Calculated properties

compound & symmetry & case & method & remark & result \\
\hline
TiSrF₆ & #166 & - & HSE06 & - & calculated smallest direct gap 6.825 eV \\
Cu2HgSnTe4 & I-42m & V substituting for Cu, 1 in 8 & r²SCAN & doubtful & substitution energy 0.44 eV \\
La2Sn2O7 & Fd-3m & Re substituting for Sn, 1 in 8 & GGA-PBEsol & - & net spin moment of the cell 3 μB \\
SnAgBaNaS₄ & #82 & - & revTPSS & doubtful: it includes the strain energy of another functional's geometry & formation energy -1.02 eV per atom \\
Bi2S2Te & R-3m & sheet, 1 layer & r2SCAN+D3(BJ) & - & formation energy -0.30 eV per atom \\
PdCa₃(100) & #62 & 7.7 Å film & HSE06 & - & calculated band gap 0.00 eV \\
La2PdCuGe2 & P-6m2 & neutral Pd interstitial, 24-atom cell & GGA-PBEsol & - & density of states within about 0.4 eV of the Fermi level 0.575 states/eV per atom \\
AlGa₂InP₄ & #156 & - & GGA-PBEsol & - & formation energy -0.37 eV per atom \\